We ran DFT-PBEsol on LaPdGaAl in No. 160 and found that its formation energy is -0.72 eV per atom.